First-principles data

HfO2: monoclinic HfO2 with 1 Si added, and 1 Hf and 2 O removed, in charge state +2, structure 55811d by r²SCAN -> energy relative to the initial configuration -0.30 eV
Si: silicon with 1 B and 1 Sn added, and 3 Si removed, in charge state −1, structure adf9e2 by PBEsol -> energy relative to the initial configuration -1.09 eV
model 315693 of an alpha-quartz SiO2 cell with 1 nitrogen and 1 oxygen atoms inserted and a total charge of −2 by r²SCAN -> energy relative to the initial configuration -0.77 eV
WS2: monolayer WS2 with 3 W removed, structure 7bc212 by r²SCAN -> energy relative to the initial configuration -1.58 eV
Al2O3: α-Al2O3 with 2 C, 1 O and 1 Si added, and 3 Al removed, in charge state +1, structure 62b2c9 by PBEsol -> energy relative to the initial configuration -8.53 eV
GaN: GaN with 4 H added, structure 74d8e1 by r²SCAN -> energy relative to the initial configuration -4.52 eV
AlN: AlN with 1 C and 3 O added, and 1 Al and 2 N removed, in charge state −1, structure 639964 by PBEsol -> energy relative to the initial configuration -2.11 eV
Ge: germanium with 1 B and 1 N added, and 3 Ge removed, in charge state −1, structure 604e18 by PBEsol -> energy relative to the initial configuration -0.43 eV
ZrO2: monoclinic ZrO2 with 3 C and 1 H added, and 2 O removed, in charge state +1, structure c08b47 by r²SCAN -> energy relative to the initial configuration -0.82 eV